Computed values

tungstenite (WS₂) [P6₃/mmc, #194], Mo_W; DD-RSH-CAM; r_min(Mo–S), charge state q = 0: 2.39 angstrom; Mo displacement from the ideal lattice site, charge state 0: 0.00 angstrom